DFT results

Q: What does MS2 give for trigonal YScO3 (11-20) (P3m1) (7.1-Å-thick slab)?
A: The electron affinity χ is 1.45 eV.